Calculated properties

α-cristobalite SiO2 cut along the (101) plane and hydroxylated to 4.9 Q³ Si–OH groups per nm², etch step (*O)3Si(NH2) + HF(g) → (*O)3SiF + NH3(g) (HF replacing NH2), 1.63 nm² cell by rev-vdW-DF2//r²SCAN+rVV10 (remark: not checked against measurements) → adsorption energy before reaction (negative if bound) -0.81 eV, reaction energy (from the separated reactants to the separated products) -0.62 eV, reaction energy (from the separated reactants to the adsorbed products, before desorption) -0.96 eV, desorption energy of the gaseous product 0.34 eV